KRh2Ge2 (I4/mmm) was studied in r2SCAN meta-GGA, where its mass per unit volume equals 6.36 g cm⁻³, its E_compound − E_competing phases equals -54 meV per atom, its atomisation energy per atom equals 4.40 eV per atom and its N(EF) equals 0.35 per eV per atom.
monoclinic CrVO5P (#15) (transition: Néel) was studied in r2SCAN+rVV10 fit to orders, mean field, where its mean-field T_N from exchange constants fitted to magnetic orderings equals 851 K.
Within DFT (PBE), rhombohedral Ti2BiRbO6 (#160) (compare: mixture) is found to have a V_atom (PBE) of 13.38 Å^3/atom and a PBE formation energy of -2.348 eV per atom.
Within r2SCAN+rVV10, orthorhombic PtK2Rb2Se5 (#51) is found to have a magnetic moment per atom of 0.00 μB per atom.